Calculated properties

- Sc3Al5O12 (space group Ia-3d): HSE06 net magnetization 0.00 μ_B/atom
- LiGaGe2P4 (space group I-42m): r2SCAN+rVV10 ΔHf -0.27 eV per atom
- SiO2 (space group C2/m), (100) surface: r2SCAN surface formation energy 0.10 J/m² [experiment: SiO2 (amorphous): mean surface energy 0.26 J/m² (296 K, total surface energy, anhydrous, heat of solution)]
- CsBiF3 (space group Pm-3m): a learned potential, on a structure that the potential relaxed and DFT didn't volume of the MLFF-optimized structure without DFT optimization 22.54 Å3/atom, ΔEf with both energy and relaxation from an ML potential instead of DFT -2.194 eV per atom, MLIP energy above competing phases (MLIP-relaxed structure, no DFT relaxation) 295 meV per atom
- Cs7Ag4 (space group C2/m): r2SCAN+rVV10, harmonic lowest zone-centre optical mode frequency calculated with r2SCAN (negative if imaginary) 3 1/cm, r2SCAN maximum zone-center phonon frequency without the nonanalytic correction 195 1/cm, lowest cell-doubling phonon frequency (r2SCAN, negative if imaginary) 1 1/cm, softest unstable phonon frequency calculated with the r2SCAN functional (negative, or 0 if there is none) 0 1/cm, max. phonon freq. (r2SCAN) 195 1/cm, average phonon frequency (r2SCAN) 53 1/cm
- Zn4SeS3 (space group R3m): HSE06 ΔHf -0.94 eV per atom
- La3BiO7 (space group Cmcm): r2SCAN mass per unit volume 7.09 g/cm3, cohesive energy 6.01 eV per atom
- Nb2V3Si (space group P63/mmc): r2SCAN shear elastic modulus 78 GPa, modulus of elasticity 207 GPa
- RbTeO3 (space group Fm-3m): r2SCAN mass per unit volume 6.17 g/cm3, energy relative to the most stable decomposition products 138 meV per atom, cohesive energy 3.58 eV per atom
- Zr2B2C (space group R-3m): PBEsol average volume per atom 11.2 Å3/atom
- CaMnGe (space group P4/nmm): r2SCAN (remark: without scattering by electrons or spins) phononic thermal conductivity κph parallel to the crystallographic a axis at room temperature from the BTE at the r2SCAN level 7.46 W m-1 K-1, lattice thermal cond. κ_latt ∥ b (T = 300 K, r2SCAN, Boltzmann eq.) 7.46 W m-1 K-1, c-axis lattice thermal conductivity at room temperature from the Boltzmann transport equation with r2SCAN 4.46 W m-1 K-1, average lattice thermal conductivity κL at room temperature without isotope scattering (Boltzmann transport equation, r2SCAN) 6.84 W m-1 K-1, κL along the highest-κ direction at room temperature (r2SCAN, BTE) 7.46 W m-1 K-1
- ordered Sb2Te0.5Se2.5(100) (space group P21/m): r2SCAN+rVV10 surface formation energy 0.22 J/m²
- TiVC2 (space group Pmmn): PBEsol with the coupling to phonons Sommerfeld coefficient 6.36 mJ/(mol K²)
- CaDy2Ta2WN6 (space group Cmcm), (001) surface: r2SCAN surface formation energy 2.14 J/m²
- TiTa4Fe6Sb5 (space group R3m): r2SCAN mass per unit volume 10.85 g/cm3, energy relative to the most stable decomposition products 72 meV per atom, cohesive energy 4.97 eV per atom
- Mg5Zn(NO3)(OH)7F4 (space group P21): r2SCAN+rVV10 mass per unit volume 2.77 g/cm3, energy relative to the most stable decomposition products 42 meV per atom, cohesive energy 4.33 eV per atom